DFT results

ferroelectric o-phase (Pca21) Hf0.5Zr0.5O2 (001) layer between two grounded Mo (110) contacts, 8 cation planes thick, ordered alloy, bcc Mo strained to fit the film, abrupt single-domain model, polarization counted from cubic fluorite, with 1/6 O removed for each outermost cation at its top interface, polarized toward the top interface, at the interface that the polarization points away from by r2SCAN+rVV10 (remark: not checked against measurements) → number of contacts from film Hf to electrode Mo, normalized by interface area 12.6 per nm², shortest distance from a film hafnium atom to an electrode molybdenum atom 2.95 angstrom, average Hf(film)–Mo(electrode) contact distance 3.41 angstrom
MoSi2(001)/Pca2_1-HfO2(001)/MoSi2(001) junction in short circuit with Si termination of both electrodes, 8 cation planes thick, tetragonal MoSi2 strained to fit the film, abrupt single-domain model, polarization counted from cubic fluorite, at the interface that the polarization points toward by r2SCAN+rVV10 (remark: not checked against measurements; the film reconstructed here) → number of contacts from film Hf to electrode Mo, normalized by interface area 5.7 per nm², shortest distance from a film hafnium atom to an electrode molybdenum atom 3.44 angstrom, average Hf(film)–Mo(electrode) contact distance 3.70 angstrom
ferroelectric Pca2_1 Hf0.5Zr0.5O2(111) film sandwiched between Mo-terminated MoN(0001) electrodes under short-circuit conditions, 6 cation planes thick, ordered alloy, NiAs-type MoN strained to fit the film, abrupt single-domain model, polarization counted from cubic fluorite, at the interface that the polarization points toward by r2SCAN+rVV10 (remark: not checked against measurements; the electrode is strained by up to 5.4%) → number of contacts from film Hf to electrode Mo, normalized by interface area 17.7 per nm², shortest distance from a film hafnium atom to an electrode molybdenum atom 2.90 angstrom, average Hf(film)–Mo(electrode) contact distance 3.34 angstrom